* N2 Sc1 Y1 [P4/mmm, #123], (110) surface, 11.7 Å slab: DFT (PBE) (remark: doubtful: it includes the strain energy of another functional's geometry) surface energy 0.87 J/m²
* Ag2Ni3Sn2 [Cm], (010) surface, 4.0 Å film: r²SCAN+rVV10 (remark: doubtful: it includes the strain energy of another functional's geometry) surface energy 1.32 J/m²
* Na1 Pd3 [I4/mmm, #139], (100) surface, 5.9 Å slab: DFT (PBEsol) surface energy 1.04 J/m²
* Co1 Rh1 [P$\bar{6}$m2, #187], (11$\bar{2}$0) surface, 6.5 Å slab: DFT (PBEsol) surface energy 2.75 J/m²
* ordered PbS$_{0.5}$Se$_{0.25}$Te$_{0.25}$ [C2/m, #12], (100) surface, 7.0 Å slab: PET-OMat-S (machine-learned potential) surface energy 0.54 J/m²
* Ag3 H4 Li1 Pd2 [Amm2, #38], (010) surface, 6.9 Å slab: DFT (PBEsol) surface energy 0.83 J/m²
* B4 Cr3 [Immm, #71], (100) surface, 4.4 Å slab: DFT-LDA (remark: doubtful: it includes the strain energy of another functional's geometry) surface energy 4.39 J/m²
* trigonal Te [P3121], (0001) surface, 8.0 Å film: SevenNet-l3i5 (machine-learned potential) surface energy 0.19 J/m²
* ordered AlP$_{0.5}$As$_{0.5}$ [Pmn2$_{1}$, #31], (110) surface, 3.4 Å slab: DFT (r2SCAN) surface energy 0.66 J/m²
* La1 Sr1 [P$\bar{6}$m2, #187], (11$\bar{2}$0) surface, 7.7 Å slab: PET-MAD-S 1.6 (machine-learned potential) surface energy 0.56 J/m²
* beta-tin Si [I41/amd], (001) surface, 9.8 Å film: SCC-DFTB (tight binding) surface energy 0.94 J/m²; vs expt.: Si (Fd-3m): surface energy = 1.23 J/m² ({111} implied)
* Pd1 Zn1 [R$\bar{3}$m, #166], (11$\bar{2}$0) surface, 4.2 Å slab: DFT (PBEsol) (remark: doubtful: it includes the strain energy of another functional's geometry) surface energy 1.55 J/m²
* Al6 Cu1 [C2/m, #12], (100) surface, 16.8 Å slab: DFT (PBEsol) surface energy 1.10 J/m²
* D023 ZrAl$_{3}$, (100) surface, 6.0 Å slab: DFT (PBEsol) surface energy 1.89 J/m²
* pyrite-type PdSe$_{2}$, (100) surface, 12.4 Å slab: DFT (r2SCAN) (remark: doubtful: it includes the strain energy of another functional's geometry) surface energy 0.30 J/m²
* Mg1 N2 Sn1 [R3m, #160], (11$\bar{2}$0) surface, 5.1 Å slab: DFT-LDA surface energy 1.66 J/m²
* La2 Sn1 [P6$_{3}$/mmc, #194], (10$\bar{1}$0) surface, 4.9 Å slab: DFT (PBE) surface energy 0.84 J/m²
* Hf1 S4 Sn1 [Imma, #74], (110) surface, 7.8 Å slab: PET-OMAD-S (machine-learned potential) surface energy 0.46 J/m²
* Cr1 O4 Sn1 [Cmmm, #65], (100) surface, 6.5 Å slab: PET-OMat-S (machine-learned potential) surface energy 0.84 J/m²
* hexagonal Pd2Ge [P-62m], (10-10) surface, 11.6 Å film: DFT (PBE) (remark: doubtful: it includes the strain energy of another functional's geometry) surface energy 1.28 J/m²
* PtCu3 [Pm-3m], (111) surface, 10.8 Å film: DFT (PBEsol) (remark: doubtful: it includes the strain energy of another functional's geometry) surface energy 1.72 J/m²
* Hf1 O3 Pd1 [R$\bar{3}$, #148], (11$\bar{2}$0) surface, 11.0 Å slab: PET-OMat-S (machine-learned potential) (remark: doubtful: the cells may differ in a second way, such as a distortion that only some of them made, so their differences needn't come from the stated change) surface energy 0.14 J/m²
* Os1 Sb1 Se1 [P2$_{1}$/c, #14], (001) surface, 11.8 Å slab: DFT (r2SCAN) (remark: doubtful: it includes the strain energy of another functional's geometry) surface energy 1.26 J/m²
* Al2 As3 B1 [P3m1, #156], (11$\bar{2}$0) surface, 3.8 Å slab: PET-OMat-S (machine-learned potential) surface energy 0.43 J/m²